Calculated properties

Crystal & Symmetry & Case & Functional & Remark & E_surf [J m-2] \\
\hline
Ti4TaRu3Al2(110) surface & P4mm & film 8.5 angstroms in thickness & DFT (PBEsol) & - & 2.17 \\
HfCuSi2(100) surface & P4/nmm & film 9.1 angstroms in thickness & HSE06 hybrid DFT & doubtful: it includes the strain energy of another functional's geometry & 2.16 \\
K2PtAs2(100) surface & Cmcm & film 12.6 angstroms in thickness & PET-OMAD-S (machine-learned potential) & - & 0.29 \\
CaPt2AlSi(100) surface & P4/nmm & film 16.5 angstroms in thickness & HSE06 hybrid DFT & doubtful: it includes the strain energy of another functional's geometry & 1.11 \\